DFT results

| formula | space group | system | theory | formation energy from the elements [eV atom⁻¹] |
|---|---|---|---|---|
| BiMg2O2(PO4) | Cmcm | - | DFT (r2SCAN) | -2.50 |
| Zr35Ti36NiAl36 | R-3m | - | DFT (r2SCAN) | -0.35 |
| ScZr2N3 | Immm | - | DFT (r2SCAN) | -2.05 |
| CaSb4Te7 | P-3m1 | - | DFT (r2SCAN) | -0.41 |
| Nd2ZnSi3 | Imm2 | - | DFT (r2SCAN) | -0.76 |
| TaPd12In3 | P4/mmm | - | DFT (r2SCAN) | -0.52 |
| Cd8Zn3PtTe12 | P1 | - | r2SCANh | -0.53 |
| AcAlO3 | Pm-3m | - | rev-vdW-DF2 | -3.51 |
| Li5BaAg2 | Immm | - | r2SCAN+rVV10 | -0.08 |
| Ag2Cu2O3 | I41/amd | - | DFT (r2SCAN) | -0.51 |
| Zr2Al3C4 | P63/mmc | no spin | DFT (r2SCAN) | -0.61 |
| TiNb2C | C2/m | - | DFT (r2SCAN) | -0.35 |
| Sc2SbSe | Pmmn | - | r2SCAN+rVV10 | -1.48 |
| Zn2AuAlS4 | I-42m | - | r2SCAN+rVV10 | -0.84 |
| Fe7Os | Im-3m | - | DFT (r2SCAN) | 0.04 |
| NdIrIn2 | Cmcm | - | DFT (r2SCAN) | -0.66 |
| InAsSe | Pnma | - | HSE06+D3 | -0.36 |
| Y3ScO6 | R-3 | - | DFT (r2SCAN) | -3.88 |
| Cs2Cu3NiF10 | P-1 | - | r2SCAN+U | -2.28 |
| La4Sn5Si2 | Pmm2 | - | DFT (r2SCAN) | -0.70 |
| trirutile-type LiV2F6 | - | - | DFT (r2SCAN) | -3.23 |
| MgCdZn2Te4 | I-42m | - | DFT (r2SCAN) | -0.68 |
| Ga4V2O9 | P-3c1 | - | hybrid DFT (HSE06) | -2.19 |
| MgRuSn2 | Fm-3m | - | DFT (r2SCAN) | 0.09 |
| CaLu2O4 | Pnma | - | DFT (r2SCAN) | -3.65 |
| Ac5GaTe4 | I4/m | - | DFT (r2SCAN) | -1.59 |
| Ba8Bi15PO48 | P312 | - | HSEsol | -1.44 |
| MgCd2O3 | Cmc21 | - | DFT (r2SCAN) | -1.75 |
| Hg7Cd5 | C2/m | - | DFT (r2SCAN) | 0.01 |
| Ni3Mo2O8(TeO3) | C2/m | - | r2SCAN+U | -1.60 |
| Li2PdGa | F-43m | - | DFT (r2SCAN) | -0.54 |
| Ca7PtSn4Se16 | P-1 | - | HSEsol | -1.26 |